DFT results

At the PBEsol ΔSCF on r2SCAN+rVV10 geometries level, a surface Cu atom (bonded to 9 Cu, and to N of the adsorbate; 0.2 Å above the adsorbate-free surface's top heavy atom) beside intact adsorbed SiH2(NHtBu)2 on bare Cu(111) (coverage 0.67 per nm²) (remark: its lab check passed, but had no case like this) shows a BE(Cu 2p3/2) relative to the Fermi edge with single-line experimental calibration of 932.59 eV and a Cu 2p3/2 BE shift from the substrate signal of -0.22 eV.